DFT results

ZrF₄ [C2/c] by r2SCAN -> Zr–F nearest-neighbor distance 2.06 Å
ZnAs [Pbca] by r2SCAN -> nearest-neighbour spacing d(As–As) 2.43 Å, Zn–As nearest-neighbor distance 2.47 Å